| crystal | symmetry | case | functional | remark | result |
|---|---|---|---|---|---|
| CoRhAg₁₄ | Cmmm, #65 | - | DFT (LDA) | - | near-Fermi-level density of states (DOS, window half-width ≈ 0.4 eV) 0.595 states/eV per atom; spin polarisation near the Fermi level -40.41 %; largest atomic spin magnetic moment 1.625 Bohr magnetons |
| TaPt₃Se₈ | C2/m, #12 | external pressure of 6 GPa | r²SCAN+rVV10 | - | near-Fermi-level density of states (DOS, window half-width ≈ 0.4 eV) 0.313 states/eV per atom |
| Zr₄Co₅Ag₃Sn₄ | P4̄3m, #215 | - | PBEsol+SOC | - | near-Fermi-level density of states (DOS, window half-width ≈ 0.4 eV) 0.605 states/eV per atom; largest atomic spin magnetic moment 1.283 Bohr magnetons; largest single-atom μ_orb (magnitude) 0.083 Bohr magnetons |
| Ir5Co7 | P3m1 | - | AM05 | not the ground state | near-Fermi-level density of states (DOS, window half-width ≈ 0.4 eV) 1.226 states/eV per atom; spin polarisation near the Fermi level -5.13 %; largest atomic spin magnetic moment 1.672 Bohr magnetons |